Simulation summary

Compound & Symmetry & Method & Result \\
\hline
trigonal PuNiBiO$_6$ & P$\bar{3}$1c & r²SCAN+U shifted to the HSE06 gap & computed onset above band gap 0.13 eV; onset of direct absorption at 10 per μm 2.21 eV; direct absorption at 589 nm 2.6 per μm; efficiency of an ideal solar cell 0.5 μm thick by direct absorption 19.6 % \\
tetragonal PdMn$_2$Cs$_4$F$_{12}$ & I4$_1$/amd & r²SCAN+U & formation energy -2.77 eV/atom \\
trigonal MoV$_5$ & P$\bar{3}$m1 & r2SCAN & absorption of a small sphere in water (400 to 700 nm) 10 μm²/μm³; absorption of a small sphere in water (700 to 1350 nm) 4.3 μm²/μm³ \\
Cl$_8$H$_2$NaRu & C2/m & r²SCAN+rVV10 & elastic constant (C44) 7.5 GPa; elastic constant (C55) 7.4 GPa; elastic constant (C66) 9.4 GPa; elastic constant (C15) -0.6 GPa; elastic constant (C25) -0.9 GPa; elastic constant (C35) 1.9 GPa \\